Computed values

Within r²SCAN, La(SO₄)Cl (space group P2₁/c) (at T = 300 K) is found to have a lattice thermal conductivity of 0.99 W/(m K), an isotopically pure lattice thermal conductivity of 1.0 W/(m K), a lattice thermal conductivity in 100 nm grains of 0.92 W/(m K), a lattice thermal diffusivity of 0.53 mm²/s and a heat capacity weighted anharmonic linewidth percent of frequency of 3.4.
La₃Al₅S₁₂ (space group Ia3̄d) (at T = 300 K) was studied in r²SCAN, where its lattice thermal conductivity equals 3.8 W/(m K), its lattice thermal conductivity in 100 nm grains equals 1.9 W/(m K) and its lattice thermal diffusivity equals 2.3 mm²/s.
C₂H₃K₂O₅P (space group P2₁/c) (at T = 300 K) was studied in r2SCAN+rVV10, where its lattice thermal conductivity (c) equals 0.88 W/(m K).
Within r²SCAN, KIn(CO3)2 (space group R-3) (at 300 K) is found to have a lattice thermal conductivity of 3.0 W/(m K), an isotopically pure lattice thermal conductivity of 3.0 W/(m K), a lattice thermal conductivity in 100 nm grains of 2.4 W/(m K), a lattice thermal diffusivity of 1.5 mm²/s and a heat capacity weighted anharmonic linewidth percent of frequency of 2.6.
Ca3Rh(CN)3 (space group P63/m) (at 300 K) was studied in r²SCAN, where its lattice thermal conductivity (a) equals 1.8 W/(m K), its lattice thermal conductivity (b) equals 1.8 W/(m K) and its lattice thermal conductivity (c) equals 3.3 W/(m K).
Within r²SCAN, Cs₂PtTeO₆ (space group P3̄m1) (at T = 300 K) is found to have a lattice thermal conductivity (a) of 0.65 W/(m K), a lattice thermal conductivity (b) of 0.65 W/(m K) and a lattice thermal conductivity (c) of 28 W/(m K).
Ca₂H₃Br (space group P3̄m1) (at T = 300 K) was studied in r²SCAN, where its lattice thermal conductivity (c) equals 1.6 W/(m K).
Within r²SCAN, silver zinc phosphate (AgZnPO₄) (space group P2₁/c) (at T = 300 K) is found to have a lattice thermal conductivity of 0.93 W/(m K), an isotopically pure lattice thermal conductivity of 0.93 W/(m K), a lattice thermal diffusivity of 0.44 mm²/s and a heat capacity weighted anharmonic linewidth percent of frequency of 4.6.
Within r²SCAN, Zn₄B₆O₁₂Te (space group I4̄3m) (at T = 600 K) is found to have a lattice thermal conductivity of 6.6 W/(m K), a lattice thermal conductivity in 100 nm grains of 4.1 W/(m K) and a lattice thermal diffusivity of 1.9 mm²/s.
CuS₂O₇ (space group P1̄) (at T = 300 K) was studied in r²SCAN, where its lattice thermal conductivity equals 1.9 W/(m K), its isotopically pure lattice thermal conductivity equals 2.0 W/(m K), its lattice thermal conductivity in 100 nm grains equals 1.6 W/(m K), its lattice thermal diffusivity equals 1.0 mm²/s and its heat capacity weighted anharmonic linewidth percent of frequency equals 2.3.
Within r²SCAN, La₂(CN₂)₃ (space group C2/m) (at T = 300 K) is found to have a lattice thermal conductivity (a) of 4.0 W/(m K), a lattice thermal conductivity (b) of 5.4 W/(m K) and a lattice thermal conductivity (c) of 8.5 W/(m K).
ferric phosphite (Fe₂(HPO₃)₃) (space group P6₃/m) (at T = 300 K) was studied in r2SCAN+U, where its lattice thermal conductivity equals 4.0 W/(m K), its isotopically pure lattice thermal conductivity equals 4.0 W/(m K), its lattice thermal conductivity in 100 nm grains equals 2.7 W/(m K), its lattice thermal diffusivity equals 2.0 mm²/s and its heat capacity weighted anharmonic linewidth percent of frequency equals 2.2.
Within r²SCAN, ordered Ga₀.₅Al₀.₅PO₄ (space group C2) (at T = 300 K) is found to have a lattice thermal conductivity (a) of 4.3 W/(m K), a lattice thermal conductivity (b) of 4.4 W/(m K) and a lattice thermal conductivity (c) of 6.2 W/(m K).
BiMnIn₂S₆ (space group P2₁/m) (at T = 300 K) was studied in r2SCAN+rVV10, where its lattice thermal conductivity (b) equals 2.2 W/(m K).
Within r²SCAN, potassium fluoroboratoberyllate (KBe₂(BO₃)F₂) (space group R3̄c) (at T = 300 K) is found to have a lattice thermal conductivity of 3.7 W/(m K), an isotopically pure lattice thermal conductivity of 3.8 W/(m K), a lattice thermal conductivity in 100 nm grains of 3.5 W/(m K), a lattice thermal diffusivity of 1.7 mm²/s and a heat capacity weighted anharmonic linewidth percent of frequency of 3.9. When KBe2(BO3)F2 (R32) is measured, the thermal conductivity is 2.5 W/(m K) (single crystal).
Within r²SCAN, SrTi₄(AsO₄)₆ (space group R3̄) (at T = 300 K) is found to have a lattice thermal conductivity of 1.5 W/(m K), an isotopically pure lattice thermal conductivity of 1.5 W/(m K), a lattice thermal conductivity in 100 nm grains of 1.4 W/(m K), a lattice thermal diffusivity of 0.70 mm²/s and a heat capacity weighted anharmonic linewidth percent of frequency of 3.5.
SrMgCr(PO4)2 (space group P-1) (at 300 K) was studied in r2SCAN+U, where its lattice thermal conductivity equals 2.2 W/(m K), its isotopically pure lattice thermal conductivity equals 2.2 W/(m K), its lattice thermal conductivity in 100 nm grains equals 1.8 W/(m K), its lattice thermal diffusivity equals 0.91 mm²/s and its heat capacity weighted anharmonic linewidth percent of frequency equals 2.6.
Within r²SCAN, calcium hydrogen difluoride (Ca(HF₂)₂) (space group Fddd) (at T = 300 K) is found to have a lattice thermal conductivity of 3.2 W/(m K), an isotopically pure lattice thermal conductivity of 3.2 W/(m K), a lattice thermal conductivity in 100 nm grains of 2.8 W/(m K), a lattice thermal diffusivity of 1.3 mm²/s and a heat capacity weighted anharmonic linewidth percent of frequency of 5.9.
grossular garnet Ca₃Al₂Si₃O₁₂ (at T = 600 K) was studied in r²SCAN, where its lattice thermal conductivity equals 5.6 W/(m K), its isotopically pure lattice thermal conductivity equals 5.6 W/(m K), its lattice thermal conductivity in 100 nm grains equals 4.4 W/(m K), its lattice thermal diffusivity equals 1.6 mm²/s, its isochoric heat capacity equals 3.52 MJ/(m³ K) and its heat capacity weighted anharmonic linewidth percent of frequency equals 2.2.
Within r2SCAN+U, CaVP₄O₁₂ (space group C2/c) (at T = 300 K) is found to have a lattice thermal conductivity of 2.0 W/(m K), an isotopically pure lattice thermal conductivity of 2.0 W/(m K), a lattice thermal conductivity in 100 nm grains of 1.7 W/(m K), a lattice thermal diffusivity of 0.99 mm²/s and a heat capacity weighted anharmonic linewidth percent of frequency of 2.1.
Within r²SCAN, LiPbP₃O₉ (space group P1̄) (at T = 300 K) is found to have a lattice thermal conductivity (a) of 2.2 W/(m K).
Ba₂CaPd₃O₆ (space group Fmmm) (at T = 300 K) was studied in r²SCAN, where its lattice thermal conductivity (a) equals 2.3 W/(m K), its lattice thermal conductivity (b) equals 0.76 W/(m K) and its lattice thermal conductivity (c) equals 1.4 W/(m K).
Within r2SCAN+U, NiMnP₂O₇ (space group C2) (at T = 300 K) is found to have a lattice thermal conductivity (b) of 1.7 W/(m K) and a lattice thermal conductivity (c) of 1.9 W/(m K).
Within r²SCAN, K3Tb(PO4)2 (space group P21/m) (at 300 K) is found to have a lattice thermal conductivity (b) of 1.7 W/(m K).
Th(AsO₄)F (space group C2/m) (at T = 300 K) was studied in r²SCAN, where its lattice thermal conductivity (a) equals 3.6 W/(m K).
Ba₂(CN₂)Cl₂ (space group C2/m) (at T = 300 K) was studied in r2SCAN+rVV10, where its lattice thermal conductivity equals 3.7 W/(m K), its isotopically pure lattice thermal conductivity equals 3.7 W/(m K), its lattice thermal conductivity in 100 nm grains equals 2.6 W/(m K), its lattice thermal diffusivity equals 2.6 mm²/s and its heat capacity weighted anharmonic linewidth percent of frequency equals 2.1.
Within r²SCAN, itsiite (Ba₂CaSi₄B₂O₁₄) (at T = 300 K) is found to have a lattice thermal conductivity (c) of 2.3 W/(m K).
AlTa₃(PO₄)₆ (space group R3) (at T = 300 K) was studied in r²SCAN, where its lattice thermal conductivity equals 1.6 W/(m K), its isotopically pure lattice thermal conductivity equals 1.6 W/(m K), its lattice thermal conductivity in 100 nm grains equals 1.4 W/(m K), its lattice thermal diffusivity equals 0.85 mm²/s and its heat capacity weighted anharmonic linewidth percent of frequency equals 2.6.
Within r²SCAN, Ca3Al2Ge3O12 (space group Ia-3d) (at 600 K) is found to have a lattice thermal conductivity of 5.4 W/(m K), a lattice thermal conductivity in 100 nm grains of 3.9 W/(m K) and a lattice thermal diffusivity of 1.6 mm²/s.
Na3Ni(CO3)(PO4) (space group P21/m) (at 300 K) was studied in r2SCAN+U, where its lattice thermal conductivity (b) equals 2.6 W/(m K).
potassium lutetium pyrophosphate (KLuP₂O₇) (space group P2₁/c) (at T = 300 K) was studied in r²SCAN, where its lattice thermal conductivity (a) equals 0.81 W/(m K).
Within r²SCAN, BaAu₂(SO₄)₄ (space group C2/m) (at T = 300 K) is found to have a lattice thermal conductivity of 1.8 W/(m K), an isotopically pure lattice thermal conductivity of 1.8 W/(m K), a lattice thermal conductivity in 100 nm grains of 1.6 W/(m K), a lattice thermal diffusivity of 1.1 mm²/s and a heat capacity weighted anharmonic linewidth percent of frequency of 1.8.